Calculated properties

With r2SCAN, we obtain for Y2RhSbO7 (Imma, No. 74) an Y root mean square displacement (1D RMSD) at 298 K of 0.069 Å, a Rh root mean square displacement (1D RMSD) at 298 K of 0.049 Å, a Sb root mean square displacement (1D RMSD) at 298 K of 0.049 Å and an O root mean square displacement (1D RMSD) at 298 K of 0.071 Å. With r2SCAN, we obtain for potassium holmium double tungstate (KHoW2O8) (C2/c, No. 15) a K root mean square displacement (1D RMSD) at 298 K of 0.119 Å, a Ho root mean square displacement (1D RMSD) at 298 K of 0.070 Å, a W root mean square displacement (1D RMSD) at 298 K of 0.064 Å and an O root mean square displacement (1D RMSD) at 298 K of 0.089 Å. Calculations on rock-salt YP (Fm-3m) with r2SCAN yield an Y root mean square displacement (1D RMSD) at 298 K of 0.071 Å and a P root mean square displacement (1D RMSD) at 298 K of 0.072 Å. Calculations on YHf3N4 (P6_3/mmc, No. 194) with r2SCAN yield an Y root mean square displacement (1D RMSD) at 298 K of 0.052 Å, a Hf root mean square displacement (1D RMSD) at 298 K of 0.054 Å and a N root mean square displacement (1D RMSD) at 298 K of 0.061 Å. With r²SCAN+rVV10, we obtain for K4BaV2S8 (Ibam, No. 72) a K root mean square displacement (1D RMSD) at 298 K of 0.167 Å, a Ba root mean square displacement (1D RMSD) at 298 K of 0.116 Å, a V root mean square displacement (1D RMSD) at 298 K of 0.108 Å and a S root mean square displacement (1D RMSD) at 298 K of 0.144 Å. Calculations on Ba3NiNb2O9 (P-3m1) with r²SCAN+U yield a Ba root mean square displacement (1D RMSD) at 298 K of 0.076 Å, a Ni root mean square displacement (1D RMSD) at 298 K of 0.066 Å, a Nb root mean square displacement (1D RMSD) at 298 K of 0.056 Å and an O root mean square displacement (1D RMSD) at 298 K of 0.082 Å. Calculations on Mn2C (Pnnm) with r2SCAN yield a Mn root mean square displacement (1D RMSD) at 298 K of 0.067 Å and a C root mean square displacement (1D RMSD) at 298 K of 0.067 Å. With r²SCAN+rVV10, we obtain for HgZn3Se4 (Pmn2_1, No. 31) a Hg root mean square displacement (1D RMSD) at 298 K of 0.152 Å, a Zn root mean square displacement (1D RMSD) at 298 K of 0.121 Å and a Se root mean square displacement (1D RMSD) at 298 K of 0.108 Å. With r²SCAN+rVV10, we obtain for RbPrTe4 (P4/nbm, No. 125) a Rb root mean square displacement (1D RMSD) at 298 K of 0.157 Å, a Pr root mean square displacement (1D RMSD) at 298 K of 0.113 Å and a Te root mean square displacement (1D RMSD) at 298 K of 0.124 Å. Calculations on Mg2Co3CrS8 (R-3m, No. 166) with r2SCAN yield a Mg root mean square displacement (1D RMSD) at 298 K of 0.088 Å, a Co root mean square displacement (1D RMSD) at 298 K of 0.068 Å, a Cr root mean square displacement (1D RMSD) at 298 K of 0.076 Å and a S root mean square displacement (1D RMSD) at 298 K of 0.079 Å. Calculations on Ge2SiAs3 (C2/m, No. 12) with r²SCAN+rVV10 yield a Ge root mean square displacement (1D RMSD) at 298 K of 0.104 Å, a Si root mean square displacement (1D RMSD) at 298 K of 0.102 Å and an As root mean square displacement (1D RMSD) at 298 K of 0.106 Å. With r²SCAN+rVV10, we obtain for Sr2Bi2Se5 (P-3m1, No. 164) a Sr root mean square displacement (1D RMSD) at 298 K of 0.097 Å, a Bi root mean square displacement (1D RMSD) at 298 K of 0.115 Å and a Se root mean square displacement (1D RMSD) at 298 K of 0.102 Å. With r2SCAN, we obtain for CdSO4·H2O (P21/c) a Cd root mean square displacement (1D RMSD) at 298 K of 0.111 Å, a H root mean square displacement (1D RMSD) at 298 K of 0.164 Å, a S root mean square displacement (1D RMSD) at 298 K of 0.097 Å and an O root mean square displacement (1D RMSD) at 298 K of 0.126 Å. With r2SCAN, we obtain for SrAuIn (Pnma, No. 62) a Sr root mean square displacement (1D RMSD) at 298 K of 0.112 Å, an Au root mean square displacement (1D RMSD) at 298 K of 0.114 Å and an In root mean square displacement (1D RMSD) at 298 K of 0.108 Å. Calculations on Mg2ZnN2 (C2/m) with r2SCAN yield a Mg root mean square displacement (1D RMSD) at 298 K of 0.083 Å, a Zn root mean square displacement (1D RMSD) at 298 K of 0.090 Å and a N root mean square displacement (1D RMSD) at 298 K of 0.079 Å. With r2SCAN, we obtain for MgB9N (R-3m) a Mg root mean square displacement (1D RMSD) at 298 K of 0.104 Å, a B root mean square displacement (1D RMSD) at 298 K of 0.057 Å and a N root mean square displacement (1D RMSD) at 298 K of 0.054 Å. With r2SCAN, we obtain for LaPS (Pnma, No. 62) a La root mean square displacement (1D RMSD) at 298 K of 0.078 Å, a P root mean square displacement (1D RMSD) at 298 K of 0.088 Å and a S root mean square displacement (1D RMSD) at 298 K of 0.084 Å. With r²SCAN+rVV10, we obtain for RbBi2 (Fd-3m, No. 227) a Rb root mean square displacement (1D RMSD) at 298 K of 0.150 Å and a Bi root mean square displacement (1D RMSD) at 298 K of 0.126 Å. With r²SCAN+rVV10, we obtain for BaSeF (C2/m, No. 12) a Ba root mean square displacement (1D RMSD) at 298 K of 0.105 Å, a Se root mean square displacement (1D RMSD) at 298 K of 0.119 Å and a F root mean square displacement (1D RMSD) at 298 K of 0.120 Å. Calculations on FeCo3 (Fm-3m) with r2SCAN yield a Fe root mean square displacement (1D RMSD) at 298 K of 0.065 Å and a Co root mean square displacement (1D RMSD) at 298 K of 0.065 Å. Calculations on cubic rubidium hexafluorogermanate (Fm-3m, No. 225) with r2SCAN yield a Rb root mean square displacement (1D RMSD) at 298 K of 0.152 Å, a Ge root mean square displacement (1D RMSD) at 298 K of 0.132 Å and a F root mean square displacement (1D RMSD) at 298 K of 0.170 Å. Calculations on CuRuTeO6 (C2/c, No. 15) with r2SCAN yield a Cu root mean square displacement (1D RMSD) at 298 K of 0.100 Å, a Ru root mean square displacement (1D RMSD) at 298 K of 0.070 Å, a Te root mean square displacement (1D RMSD) at 298 K of 0.070 Å and an O root mean square displacement (1D RMSD) at 298 K of 0.084 Å. With r2SCAN, we obtain for CaAg2O4 (I4_1/a, No. 88) an Ag root mean square displacement (1D RMSD) at 298 K of 0.068 Å, a Ca root mean square displacement (1D RMSD) at 298 K of 0.084 Å and an O root mean square displacement (1D RMSD) at 298 K of 0.084 Å. With r2SCAN, we obtain for KLYF (KLiYF5) (P2_1/c, No. 14) a K root mean square displacement (1D RMSD) at 298 K of 0.119 Å, a Li root mean square displacement (1D RMSD) at 298 K of 0.123 Å, an Y root mean square displacement (1D RMSD) at 298 K of 0.079 Å and a F root mean square displacement (1D RMSD) at 298 K of 0.115 Å.